Computed values

6R-TaS₂, initially R3m, polymorph 2 by PBE+D3(BJ) → calculated density 7.352 g/cm³, average nearest-neighbour interatomic distance 2.465 Å, a 3.316 Å, c lattice constant 34.88 Å, d_min(Ta–any atom) 2.462 Å [experiment: a = 3.34 Å (6R); TaS2 (hexagonal): density = 6.86 g/cm³ (298 K)]
ordered WS₀.₂₅Se₁.₇₅ [Pm, #6] by PBE+D3(BJ) → calculated density 9.344 g/cm³, average nearest-neighbour interatomic distance 2.502 Å, a 5.649 Å, b 3.263 Å, c lattice constant 12.73 Å, conventional unit cell angle β 90.01 °
CO₂ [C222₁, #20] by DFT (PBE) → calculated density 3.005 g/cm³, average nearest-neighbour interatomic distance 1.391 Å, a 3.934 Å, b 7.219 Å, c lattice constant 6.851 Å, average nearest-neighbor distance at the 4-coordinate C site 1.399 Å [experiment: CO2 (solid, Pa-3): density = 1.565 g/cm³ (193 K)]
Sb₂Te₃ [R3̄m, #166], uniaxially strained by +1.5% along [112̄0] by PBE+D3(BJ) → calculated density 6.584 g/cm³, average nearest-neighbour interatomic distance 3.034 Å, minimum distance from Sb to its nearest neighbors 3.004 Å, longest Sb–X distance (X = first-shell neighbor) 3.157 Å, mean transverse normal strain -0.516 % [experiment: unstrained Sb2Te3 (rhombohedral, R-3m): density = 6.5 g/cm³]
ordered In₀.₅Al₁.₅O₃ [R3, #146] by DFT (PBE) → calculated density 4.976 g/cm³, average nearest-neighbour interatomic distance 1.912 Å, a 5.005 Å, c lattice constant 13.46 Å, average nearest-neighbor distance at the 6-coordinate In site 2.194 Å
ordered Ge₀.₅Si₀.₅O₂ [Cmmm, #65] by DFT (PBEsol) → calculated density 5.286 g/cm³, average nearest-neighbour interatomic distance 1.809 Å, a 6.062 Å, b 6.129 Å, c lattice constant 2.785 Å, average nearest-neighbor distance at the 6-coordinate Ge site 1.881 Å
WMgCu₂O₆ [R3, #146] by DFT (PBEsol) → calculated density 6.884 g/cm³, average nearest-neighbour interatomic distance 1.951 Å, a 5.085 Å, c lattice constant 13.93 Å, average nearest-neighbor distance at the 6-coordinate Mg site 2.098 Å
NiSe [F-43m] by rev-vdW-DF2 → calculated density 6.119 g/cm³, average nearest-neighbour interatomic distance 2.298 Å, a 5.307 Å, d_min(Ni–any atom) 2.298 Å [experiment: NiSe (mäkinenite, R3m): density = 7.23 g/cm³]